compound	space group	method	formation energy [eV per atom]
C16H10S2	P-1	r2SCAN+rVV10	0.2
NbNiRhGa	I-4m2	DFT (r2SCAN)	-0.5
BiV5O10	P1	r2SCAN+U	-2.3
PbY2CdO6	R3	DFT (r2SCAN)	-2.5
KLiPbCl6	P312	r2SCAN+rVV10	-1.5
La6CoRh2Au	R3	DFT (r2SCAN)	-0.5
FePdAu	I4mm	DFT (r2SCAN)	-0.1
Hf2Bi	C2/m	DFT (r2SCAN)	-0.2
CdC2O2N2H6I2	P-1	r2SCAN+rVV10	-0.6
BiBeF5	C2/c	DFT (r2SCAN)	-2.9
Ba3Bi2O	Pbam	r2SCAN+rVV10	-1.7
CaLa3Pd4	Im-3m	DFT (r2SCAN)	-0.8
MnPt6Al	P4/mmm	DFT (r2SCAN)	-0.6
Dy2Zn17	P6_3/mmc	DFT (r2SCAN)	-0.3
RbNdMnTe3	Cmcm	r2SCAN+rVV10	-1.3
YRuZn	Imma	DFT (r2SCAN)	-0.4
Ba2InZrTe5	Cmc21	r2SCAN+rVV10	-1.3
PdPt8In2	Immm	DFT (r2SCAN)	-0.3
Zr10AlSnSb4	I422	DFT (r2SCAN)	-0.8
HfTiN2	P6_3/mmc	DFT (r2SCAN)	-1.9
NdSb5O12	R-3m	DFT (r2SCAN)	-1.9
(VO)2(SeO3)3	P2_1/c	DFT (r2SCAN)	-1.5
Y3Co5B2	P4/mbm	DFT (r2SCAN)	-0.2
CaSn5Te6	C2/m	r2SCAN+rVV10	-0.5
NbPd8	I4/mmm	DFT (r2SCAN)	-0.3
Rb3PrSm2Se6	C2/m	r2SCAN+rVV10	-2.0
La5Re2O12	C2/m	DFT (r2SCAN)	-3.1
Nb2Au2Al	Cmmm	DFT (r2SCAN)	-0.3
NaPdAuO4	Imma	DFT (r2SCAN)	-0.6
Mg6Ag5Al	Immm	DFT (r2SCAN)	-0.2
MgTiCo2	Fm-3m	DFT (r2SCAN)	-0.1
K4SrP2S8	Ibam	r2SCAN+rVV10	-1.3